formula & symmetry & system & functional & remark & result \\
\hline
amorphous In-Ga-O with In:Ga = 1:1 & - & In atom (bonded to 6 O at 2.04 to 2.39 Å), quenched sample no. 7, free of defects & DFT-r2SCAN & such values missed their lab check, which had only other elements; a learned potential made the glass & C_Q(¹¹⁵In) 260 MHz; electric-field-gradient (EFG) asymmetry η 0.18 \\
3C-carborundum & - & Co-for-Si substitution (Co_Si), μ_tot(q = 0) = 3 μB, μ_tot(q = -1) = 4 μB, q = 0 in a metastable atomic configuration & HISS + one-dimensional multiphonon theory with HSE06 coupling & the spin is unsure; from an extrapolated curve; other routes probably dominate; such values missed their lab check badly, and real capture can be far faster & direct NMP hole capture cross section, 300 K, charge state -1 4.1e-17 cm² \\
bare Pd(111) & - & C atom (bonded to 2 O and C) of intact adsorbed acetic acid, coverage 0.95 per nm² & PBEsol ΔSCF on r²SCAN+rVV10 geometries & - & C 1s binding energy (referenced to the Fermi level, calibrated to one measured line) 287.60 eV \\
decomposition of SiH3Cl* to SiH3* + Cl* on Co/Si-terminated CoSi(100) preloaded with 1.9 (Cp)/nm² & - & periodic surface cell of 1.56 square nanometres & optB88-vdW//rev-vdW-DF2 & not checked against measurements; it may split as it lands & ΔE of reaction with adsorbates at infinite separation -0.04 eV \\
TaN & P-6m2 & free-standing 1.3 nm thick (0001) film, 9 atomic layers, both faces Ta-terminated, with 6.7 N atoms/nm² adsorbed in an ordered layer on the top face, 300 K, current along [11-20] & PBEsol + non-self-consistent spin-orbit coupling on rescaled r²SCAN geometries & not checked against measurements; a slightly lower magnetic state may exist & ballistic electrical conductance per unit width with a rigid -0.2 eV shift of the Fermi level 9.01 G₀/nm; ballistic electrical conductance per unit width with a rigid -0.1 eV shift of the Fermi level 8.33 G₀/nm; ballistic electrical conductance per unit width with a rigid +0.1 eV shift of the Fermi level 6.77 G₀/nm; ballistic electrical conductance per unit width with a rigid +0.2 eV shift of the Fermi level 6.51 G₀/nm \\
CH3CH(CH3)NCHCH3 adsorbed on Al/Cu-terminated θ-CuAl2 (101) slab & - & - & rev-vdW-DF2 & - & change in zero-point energy upon adsorption 0.03 eV; q_ads (Bader) -1.37 e; work function change upon adsorption at one adsorbate per 1.41 nm² -0.33 eV; harmonic ν_max of the adsorbate 3026 cm^-1 \\
gaseous Ta(OMe)4 & - & name: tetramethoxotantalum & binary-encounter-Bethe (BEB) theory on G0W0 levels//ωB97X-D3(BJ) & not checked against measurements & total electron-impact ionization cross section at 50 eV 23.3 Å²; total electron-impact ionization cross section at 70 eV 25.0 Å²; total electron-impact ionization cross section at 100 eV 24.8 Å²; total electron-impact ionization cross section at 200 eV 20.2 Å²; total electron-impact ionization cross section at 500 eV 12.1 Å²; total electron-impact ionization cross section at 1000 eV 7.42 Å² \\
Cu1 Zn1 & Pm-3m & pure shear stress on the (110) plane in the [1-11] direction & DFT-r2SCAN & - & change in volume when sheared to 7% strain 0.0 % \\
(111) face of TiN with NH filling all positions of the missing next nitrogen layer & - & surface Ti atom (bonded to 3 N, and to 2 O of the adsorbate; 0.8 Å above the adsorbate-free surface's top heavy atom) beside intact adsorbed O2, 1.08 nm⁻² coverage & PBEsol ΔSCF on r²SCAN+rVV10 geometries & its lab check passed, but had no case like this; an idealized termination; its calibration, in a metal, may not carry over; a bond of the surface opens & Ti 2p3/2 binding energy (referenced to the Fermi level, calibrated to one measured line) 455.43 eV \\
initially adsorbate-free Cu(111) slab with O added at an areal density of 13.7 nm⁻² & - & recoil ejection of Cu from the surface, Cu launched straight out along the surface normal, E_recoil = 7.974 eV, 4×Cu-Cu + 2×Cu-O bonds, 0.93 Å under the highest atom, A = 0.66 nm², T = 0 K, one run & r²SCAN molecular dynamics & - & Cu restoring force (t = 97.8 fs) 1.41 eV/Å; Cu restoring force (t = 121.79 fs) 0.58 eV/Å; Cu restoring force (t = 148.79 fs) 0.43 eV/Å; Cu restoring force (t = 175.79 fs) 0.21 eV/Å \\
GaN(10-10), with one OH on each top Ga and one H on each top N, after adsorbing 1.0 HF per nm² & - & reaction HF(g) → HF(surface, split or whole), 0.99 nm² cell & RPBE//r²SCAN+rVV10 & not checked against measurements; a rebuilt layer, which a real surface needn't reach & mean differential reaction energy over the range from zero to this coverage -1.02 eV \\
adsorption system of C2H4 on hydroxylated HfO2(001) (monoclinic phase), 7.6 bridging OH nm^-2 & - & intact molecule, surface coverage 0.95 nm^-2 & r²SCAN+rVV10 & - & shortest non-bonded adsorbate C to surface Hf distance 3.48 Å; largest C-C bond length change upon adsorption 0.004 Å; largest-magnitude change in C-H bond length on adsorption (signed) 0.003 Å \\